Simulation summary

1. MnHgTe₂ (space group R3̄m, No. 166), spins tetrahedral: DFT-PBEsol net spin moment 0.00 Bohr magnetons per atom
2. GdCo₂Ge₂ (space group I4/mmm, No. 139), +4.5% shear strain between [001] and [100]: PBEsol+SOC net spin moment 0.00 Bohr magnetons per atom
3. CsCl-type uranium arsenide: DFT-r2SCAN net spin moment 1.49 Bohr magnetons per atom
4. NpTe (space group Pm-3m): DFT (LDA) net spin moment 2.28 Bohr magnetons per atom
5. cubic quadruple perovskite SrMn₇O₁₂: AM05 net spin moment 1.34 Bohr magnetons per atom
6. C₄H₁₂Br₄FeP (space group F4̄3m, No. 216), at 1.5 GPa: DFT-r2SCAN net spin moment 0.23 Bohr magnetons per atom
7. LaMn₂Si₂N (space group Cmmm, No. 65), +0.5% uniaxial strain along [100]: TM net spin moment 0.00 Bohr magnetons per atom
8. TaRuCoGa (space group P4̄2m, No. 111): DFT-PBEsol net spin moment 0.20 Bohr magnetons per atom
9. GdNiBi₂ (space group P4/nmm, No. 129): EV93 net spin moment 1.75 Bohr magnetons per atom
10. Fe₅Co₆Pb (space group Immm, No. 71), on the lattice of Fe5Co6Ga: DFT-r2SCAN net spin moment 2.10 Bohr magnetons per atom
11. Fe₈Ag (space group I4/mmm, No. 139): DFT-r2SCAN net spin moment 2.47 Bohr magnetons per atom
12. MnMo₅ (space group Cmmm, No. 65): DFT-PBEsol (remark: not the ground state) net spin moment 0.18 Bohr magnetons per atom